formula  space group  system  method  remark  result  lab value
tetragonal MgSr$_4$O$_5$  I4/m, tetragonal  -  B1WC  -  calculated min. direct gap 4.967 eV  -
Pd4Cu3Ge  I4/mmm  +1.2% biaxial strain in the (001) plane  DFT (r2SCAN)  -  volume 14 A^3/atom  -
CuCr2Se4  Fd-3m  -1.5% uniaxial strain along [111]  DFT (PBEsol)  -  lattice constant a 10.21 angstrom; calculated density 6.040 g/cm³; average nearest-neighbor distance ⟨d$_{NN}$⟩ 2.378 angstrom; shortest Cr–X distance (X in the first shell) 2.479 angstrom; first-shell Cr bond distance (max.) 2.483 angstrom; ⟨ε$_⊥$⟩ 0.510 %  unstrained CuCr2Se4 (spinel, Fd-3m): a = 10.334 Å (ceramic), density = 5.818 g/cm³ (ceramic, X-ray density)
tetragonal NaTaO3  P4/mbm  -  DFT (PBEsol)  without LO-TO splitting  highest phonon wavenumber at q = 0 (without LO–TO splitting) 909 cm-1  -
monoclinic YScSe$_3$  P2$_1$/m, monoclinic  -  MGGAC  -  CBM effective mass 0.92 mₑ  -
hexagonal PdNiPt$_8$La$_2$  P$\bar{6}$m2, hexagonal  -  DFT (r2SCAN)  -  calculated band gap 0.0 eV  -
hexagonal AuY$_3$Mg$_3$Si$_2$  P$\bar{6}$2m, hexagonal  -  DFT (PBEsol)  -  volume 21 A^3/atom  -
orthorhombic ZrCdO$_3$  Pnma, orthorhombic  -  DD-RSH-CAM  -  calculated min. direct gap 4.891 eV  -
rhombohedral Ir$_2$Sc$_4$Li  R$\bar{3}$m, rhombohedral  -  PET-OMat-S (machine-learned potential)  -  enthalpy of formation -0.7 eV/atom  -
LuB12  Fm-3m  -  DFT (PBEsol)  -  volume 8 A^3/atom  -
Ta4MoRuC2N4  Cm  -  DFT (r2SCAN)  -  lattice constant a 10.23 angstrom; lattice parameter b 5.813 angstrom; c 5.380 angstrom; calculated density 12.00 g/cm³; average nearest-neighbor distance ⟨d$_{NN}$⟩ 2.045 angstrom; β (conventional cell) 120.0 °  -
rhombohedral KRbCl$_2$F$_{12}$  R$\bar{3}$, rhombohedral  +1% (11$\bar{2}$0) biaxial strain  DFT (r2SCAN)  -  volume 15 A^3/atom  -
La2FeAlO6  C2/m  -  mBJ  -  net magnetic moment μ 0.5 μB/atom  -
triclinic C$_{12}$H$_{12}$Br$_2$Cl$_2$CuN$_2$  P$\bar{1}$, triclinic  +3% (001) biaxial strain  N12-SX  -  calculated band gap 3.0 eV  -
Sc4Si3GeO14  R-3m  -  MACE-MPA-0 (machine-learned potential)  -  enthalpy of formation -3.1 eV/atom  -
triclinic C$_{16}$H$_{16}$N$_2$Se$_4$  P$\bar{1}$, triclinic  -  DFT-LDA  doubtful: it includes the strain energy of another functional's geometry  enthalpy of formation 0.1 eV/atom  -